DFT results

Compound  Symmetry  Case  Method  Orientationally averaged effective hole mass (harmonic average) [m0]
Ni1 O8 Pt3  R-3m  two-dimensional structure, 1-layer slab  PBEsol  3.454